First-principles data

Formula; Space group; System; Method; Result
ZrSiCSn; Pmm2; -; PBEsol; "density 5.740 g/cm³; average nearest-neighbor distance 2.173 Å; cell length a 3.036 Å; cell length b 3.207 Å; c-axis lattice parameter 7.427 Å; mean Zr-site bond distance (CN = 4) 2.905 Å"
Ba1 O6 Sn1 Sr1 Ti1; No. 216; -1.5% biaxial strain in the (001) plane; LDA; "density 6.584 g/cm³; average nearest-neighbor distance 2.100 Å; shortest Ba nearest-neighbour distance 2.768 Å; maximum distance from Ba to its first-shell neighbors 2.803 Å; out-of-plane strain ε_⊥ for the (001) orientation 0.998 %"